Y2Hf2O7 pyrochlore by r2SCAN+rVV10 → E_surf of the energetically most favourable (001) termination 1.752 J m⁻²
Ruddlesden-Popper Sr2ZrO4 (space group I4/mmm, #139) by r2SCAN+rVV10 → E_surf of the energetically most favourable (001) termination 1.085 J m⁻²
wulfenite (PbMoO4) by r2SCAN+rVV10 → E_surf of the energetically most favourable (001) termination 0.489 J m⁻²
HfZr7 (space group P-6m2), face: (0 0 1) by r²SCAN → E_surf of the energetically most favourable (001) termination 1.74 J m⁻², electron work function ϕ of the (001) facet in its energetically favoured termination 4.29 eV
InZr4N3 (space group P6_3/mmc, #194), face: (0 0 1) by r²SCAN → E_surf of the energetically most favourable (001) termination 1.33 J m⁻², electron work function ϕ of the (001) facet in its energetically favoured termination 3.97 eV
Hf2Al (space group I4/mcm, #140), face: (0 0 1) by r²SCAN → E_surf of the energetically most favourable (001) termination 1.95 J m⁻²
NaPO2NH (space group R-3, #148), face: (0 0 1) by r²SCAN → E_surf of the energetically most favourable (001) termination 0.85 J m⁻²
La3In5O12 (space group Ia-3d, #230) by r²SCAN → E_surf of the energetically most favourable (001) termination 1.07 J m⁻²
SrSeO4 (space group I4_1/a, #88) by r²SCAN → E_surf of the energetically most favourable (001) termination 0.48 J m⁻²
Ni2PdSb6 (space group P-31m, #162), face: (0 0 1) by r2SCAN+rVV10 → E_surf of the energetically most favourable (001) termination 0.73 J m⁻²
Sr3N2 (space group Ia-3, #206) by r2SCAN+rVV10 → E_surf of the energetically most favourable (001) termination 0.80 J m⁻²
stannite Ag2CdSnS4 by r2SCAN+rVV10 → E_surf of the energetically most favourable (001) termination 0.392 J m⁻²
cubic La2O3 by r2SCAN+rVV10 → E_surf of the energetically most favourable (001) termination 1.444 J m⁻²
In2Ti5N3 (space group R-3m, #166), face: (0 0 1) by r²SCAN → E_surf of the energetically most favourable (001) termination 1.01 J m⁻², electron work function ϕ of the (001) facet in its energetically favoured termination 3.89 eV
CdSnP2 chalcopyrite by r2SCAN+rVV10 → E_surf of the energetically most favourable (001) termination 0.827 J m⁻²
chalcopyrite ZnSnP2 (space group I-42d), face: (0 0 1) by r2SCAN+rVV10 → E_surf of the energetically most favourable (001) termination 0.89 J m⁻²
Th2N2Te (space group I4/mmm, #139) by r2SCAN+rVV10 → E_surf of the energetically most favourable (001) termination 0.92 J m⁻²
La3Ni3Zn (space group Cmcm), face: (0 0 1) by r²SCAN → E_surf of the energetically most favourable (001) termination 0.80 J m⁻²
hR24-WB3 (space group R-3m), face: (0 0 1) by r²SCAN → E_surf of the energetically most favourable (001) termination 3.27 J m⁻²
AgCdZnGaS4 (space group I-4, #82) by r2SCAN+rVV10 → E_surf of the energetically most favourable (001) termination 0.682 J m⁻²
Zr3NbC4 (space group R-3m, #166), face: (0 0 1) by r²SCAN → E_surf of the energetically most favourable (001) termination 3.01 J m⁻², electron work function ϕ of the (001) facet in its energetically favoured termination 4.47 eV
B3 BeTe by r2SCAN+rVV10 → E_surf of the energetically most favourable (001) termination 0.698 J m⁻²
GdSb2 (space group Cmce, #64), face: (0 0 1) by r2SCAN+rVV10 → E_surf of the energetically most favourable (001) termination 0.60 J m⁻², electron work function ϕ of the (001) facet in its energetically favoured termination 4.56 eV
Ti4SiN3 (space group P6_3/mmc, #194), face: (0 0 1) by r²SCAN → E_surf of the energetically most favourable (001) termination 2.42 J m⁻², electron work function ϕ of the (001) facet in its energetically favoured termination 5.18 eV